{"compound": "Zn2AgLa", "space_group": "F-43m", "method": "r²SCAN", "absorption cross section per particle volume (C_abs/V) for a small sphere immersed in water, 400 to 700 nm [μm²/μm³]": 23, "absorption cross section per particle volume (C_abs/V) for a small sphere immersed in water, 700 to 1350 nm [μm²/μm³]": 3.5}